Calculated properties

Crystal, Case, Functional, Remark, "Overall permeation barrier along the optimal minimum-energy path (MEP) through the glass, referenced to the isolated gas species [eV]", Energy barrier for diffusion along the easiest path through the glass (highest point minus lowest-energy site) [eV]
amorphous ZrSiO4, "one H2 molecule, at one cell's bottleneck, in a ring of 5 Zr, 2 Si and 7 O atoms, centred 1.37 Å from the nearest atom of the undisturbed glass, closest contact H to O 1.92 Å", r²SCAN on r²SCAN+rVV10 geometries, not checked against measurements; a learned potential made the glass; bonds of the glass change, 1.03, 1.06
glassy InGaZnO4, "one Ne atom, at one cell's bottleneck, in a ring of 2 Ga, 3 In, 1 Zn and 6 O atoms, centred 1.75 Å from the nearest atom of the undisturbed glass, closest contact Ne to O 2.27 Å", PBE0-D3(BJ) on r²SCAN+rVV10 geometries, not checked against measurements; a learned potential made the glass; bonds of the glass change; a lower path may be missing, 2.82, 2.05